DFT results

Task: estimate the r²SCAN result for Cd2OTe (P-4m2, tetragonal).
Answer: density 6.415 g/cm³, mean distance to the nearest neighbour 2.403 Å, mean distance from Te to its 4 nearest neighbours 2.790 Å and mean distance from O to its 4 nearest neighbours 2.274 Å

Task: estimate the N12 result for Zn2HfTiN4 (P2/m).
Answer: bulk modulus 221 GPa

Q: What does r2SCAN-L give for Pb2Rh (Fm-3m, cubic)?
A: The calculated band gap is 0.00 eV.
Measurements on Pb2Rh (C16, I4/mcm) find a band gap of 0 eV (a metal, no gap).

Task: estimate the EAM (force field) result for Zr3PtCu2Al3 (P-62m) (remark: doubtful: it relaxed to a cell whose proportions differ from the given one's by over 8%).
Answer: lowest optical phonon at the zone centre (negative if imaginary) 62.54 cm⁻¹